Compound	Case	Method	Remark	Result
glassy MgAl2O4	one Ar atom	transition-state theory on r²SCAN on r²SCAN+rVV10 geometries	not checked against measurements; a learned potential made the glass; uncertain by an order of magnitude or more; a real film may be far more permeable; in some cells a lower path may be missing	decadic logarithm of the gas permeability coefficient in mol/(m s Pa), low-concentration limit, 25 °C, median of 5 model cells -94.3; decadic logarithm of the gas permeability coefficient in mol/(m s Pa), low-concentration limit, 200 °C, median of 5 model cells -64.6; decadic logarithm of the gas permeability coefficient in mol/(m s Pa), low-concentration limit, 400 °C, median of 5 model cells -49.6
glassy GeS2	one H2O molecule	transition-state theory on r²SCAN+rVV10	not checked against measurements; a learned potential made the glass; may hold only below about 10^3 Pa; uncertain by an order of magnitude or more; a real film may be far more permeable; in some cells a lower path may be missing, or what the saddle joins is unconfirmed, or the barrier is only a lower bound for its path, or one of the path's saddles is unconfirmed, so the barrier may be too low, or the top is approximate, as no saddle converged	decadic logarithm of the gas permeability coefficient in mol/(m s Pa), low-concentration limit, 25 °C, median of 5 model cells -14.8
SiO2 (amorphous, densified)	one HF molecule, at one cell's bottleneck, in a ring of 9 Si and 9 O atoms, centred 1.9 Å from the nearest atom of the undisturbed glass, closest contact H to O 1.55 Å	transition-state theory on r²SCAN+rVV10	not checked against measurements; the glass is a bond-switching model; may hold only below about 10^4 Pa; a lower path may be missing; uncertain by an order of magnitude or more; a real film may be far more permeable	log₁₀ gas permeability in mol·m/(m²·s·Pa), that cell, dilute limit, 25 °C -25.3
glassy GeO2	one He atom, at one cell's bottleneck, in a ring of 6 Ge and 6 O atoms, centred 2.1 Å from the nearest atom of the undisturbed glass, closest contact He to O 2.43 Å	transition-state theory on r²SCAN+rVV10	not checked against measurements; a learned potential made the glass; uncertain by an order of magnitude or more; a real film may be far more permeable	log₁₀ gas permeability in mol·m/(m²·s·Pa), that cell, dilute limit, 25 °C -16.3; log₁₀ gas permeability in mol·m/(m²·s·Pa), that cell, dilute limit, 200 °C -15.1; log₁₀ gas permeability in mol·m/(m²·s·Pa), that cell, dilute limit, 400 °C -14.4
glassy Zr2Al2O7	one N2 molecule	transition-state theory on r²SCAN+rVV10	not checked against measurements; a learned potential made the glass; for the intact gas, which may also react with the glass; uncertain by an order of magnitude or more; a real film may be far more permeable; in some cells the gas is partly an ion, which semilocal DFT favours, or one of the path's saddles is unconfirmed, so the barrier may be too low, or a lower path may be missing, or the barrier is only a lower bound for its path	decadic logarithm of the gas permeability coefficient in mol/(m s Pa), low-concentration limit, 25 °C, median of 5 model cells -100.9; decadic logarithm of the gas permeability coefficient in mol/(m s Pa), low-concentration limit, 200 °C, median of 5 model cells -69.4; decadic logarithm of the gas permeability coefficient in mol/(m s Pa), low-concentration limit, 400 °C, median of 5 model cells -53.5
amorphous TiSi2O6	one Xe atom, at one cell's bottleneck, in a ring of 3 Ti, 6 Si and 9 O atoms, centred 1.66 Å from the nearest atom of the undisturbed glass, closest contact Xe to Ti 2.81 Å	transition-state theory on r²SCAN+rVV10	not checked against measurements; a learned potential made the glass; uncertain by an order of magnitude or more; a real film may be far more permeable	log₁₀ gas permeability in mol·m/(m²·s·Pa), that cell, dilute limit, 25 °C -52.8; log₁₀ gas permeability in mol·m/(m²·s·Pa), that cell, dilute limit, 200 °C -38.6; log₁₀ gas permeability in mol·m/(m²·s·Pa), that cell, dilute limit, 400 °C -31.4; log₁₀ gas permeability in mol·m/(m²·s·Pa), that cell, dilute limit, 900 °C -24.1
a-SiO_x with x = 1.75 (simulation cell: Si40O70)	one HF molecule	transition-state theory on rev-vdW-DF2 on r²SCAN+rVV10 geometries	not checked against measurements; the glass is a bond-switching model; may hold only below about 10^3 Pa; uncertain by an order of magnitude or more; a real film may be far more permeable; in some cells one of the path's saddles is unconfirmed, so the barrier may be too low	decadic logarithm of the gas permeability coefficient in mol/(m s Pa), low-concentration limit, 25 °C, median of 5 model cells -20.5
glassy SnO2	one H2O molecule	transition-state theory on PBE0-D3(BJ) on r²SCAN+rVV10 geometries	not checked against measurements; a learned potential made the glass; may hold only below about 10^3 Pa; for the intact gas, which may also react with the glass; may be too low, as a cell with no path isn't counted; uncertain by an order of magnitude or more; a real film may be far more permeable; in some cells the barrier is only a lower bound for its path	log10 permeability, mol m⁻¹ s⁻¹ Pa⁻¹, dilute gas, 25 °C, one-cell median -63.5
glassy Na2Si2O5	one triplet O2 molecule, at one cell's bottleneck, in a ring of 1 Na, 5 Si and 6 O atoms, centred 1.99 Å from the nearest atom of the undisturbed glass, closest contact O to Na 2.40 Å	transition-state theory on r²SCAN+rVV10	not checked against measurements; a learned potential made the glass; bonds of the glass change; the search can miss sites where the gas takes an electron or reacts; uncertain by an order of magnitude or more; a real film may be far more permeable	log₁₀ gas permeability in mol·m/(m²·s·Pa), that cell, dilute limit, 25 °C -36.6; log₁₀ gas permeability in mol·m/(m²·s·Pa), that cell, dilute limit, 200 °C -28.8; log₁₀ gas permeability in mol·m/(m²·s·Pa), that cell, dilute limit, 400 °C -24.8